According to r2SCANh, calcite-type VBO3 in R-3c has an Eg (r2SCANh) of 1.90 eV and a r²SCANh direct–fundamental gap difference of 0.07 eV. According to DFT (r2SCAN), FeRh7Be4Al4 in P-43m has an E_form of -0.8 eV/atom. At the r2SCAN+U+rVV10 level, triclinic GeW2O7 in P-1, triclinic shows a largest site-resolved magnetic moment of 0.44 μ_B, a magnetic polarization J of 0.09 T, an abs((N_↑ − N_↓)/(N_↑ + N_↓)) at EF of 100 % and an E(lowest non-FM order) − E(FM) of 6 meV per magnetic atom. According to DFT (r2SCAN), Cs4InSn2Bi in C2/c has a V/N of 48 Å^3/atom. At the DFT (r2SCAN) level, HfTa2CoB3 in Cmcm shows a total magnetic moment per atom of 0.0 μB/atom. According to r2SCAN+U+rVV10, BiMnF6 in P-1 has an E_form of -2.7 eV/atom. According to r2SCAN+rVV10, monoclinic HfZrSn2O6 in P21/c, monoclinic has a crystallographic density Dx of 7.25 g/cc, a formation energy ΔEcp relative to the most competing phases of 32 meV per atom and a cohesive energy of 6.52 eV/atom. At the DFT (r2SCAN) level, the (105) tetragonal Os3CuAl6 surface in P4/mmm, tetragonal shows a work function of 4.7 eV. At the r2SCAN+rVV10 level, monoclinic BiP2O6F in P21/c, monoclinic shows a calculated energy band gap of 4.5 eV. According to DFT (r2SCAN), Ni5B3 in Pnma has an E_form of -0.2 eV/atom. At the DFT (r2SCAN) level, tetragonal B2AsP in I-42d, tetragonal shows a bulk modulus K of 155 GPa. At the DFT (r2SCAN) level, triclinic Mg2InO4 in P1, triclinic shows a calculated energy band gap of 0.4 eV. According to DFT (r2SCAN), cubic FeIr3 in Pm-3m, cubic (along: 1 0 0) has a [100] ideal tensile strength of 45.6 GPa and a critical tensile strain εc at peak stress of 28 %. At the r2SCAN+U+rVV10 level, tetragonal CoCrF7 in I-4, tetragonal shows an E_form of -2.4 eV/atom. At the DFT (r2SCAN) level, triclinic Cu2RuO3 in P-1, triclinic shows a largest site-resolved magnetic moment of 0.51 μ_B and an abs((N_↑ − N_↓)/(N_↑ + N_↓)) at EF of 0.00 %. According to r2SCAN+rVV10, LiYZrON2 in R3m has a crystallographic density Dx of 4.98 g/cc, a formation energy ΔEcp relative to the most competing phases of 42 meV per atom and a cohesive energy of 6.31 eV/atom. At the DFT (r2SCAN) level, triclinic Cu5MgO8 in P-1, triclinic shows a calculated energy band gap of 0.1 eV. At the DFT (r2SCAN) level, monoclinic Mo2CoNiPt3 in C2/m, monoclinic (no spin) shows a V/N of 14 Å^3/atom. At the DFT (LDA) level, cubic Pd4H3 in Pm-3m, cubic shows a total magnetic moment per atom of 0.0 μB/atom. At the r2SCAN+rVV10 level, orthorhombic MgAl2Se4 in Pnma, orthorhombic shows an E_form of -1.1 eV/atom. According to r2SCAN+rVV10, by a search for non-collinear orders, TlFeO3 in P63/mmc has a total magnetic moment allowing for noncollinear order of 0.00 μB per formula unit. At the r2SCAN+U level, rhombohedral Zn5Co2O8 in R3m, rhombohedral shows a calculated energy band gap of 0.7 eV. According to DFT (r2SCAN), TiMo2N4 in Pbcn has a crystallographic density Dx of 6.73 g/cc, a formation energy ΔEcp relative to the most competing phases of -102 meV per atom and a cohesive energy of 6.05 eV/atom. At the r2SCAN+rVV10 level, Y2Mn2Te5 in R-3m shows a calculated energy band gap of 0.4 eV.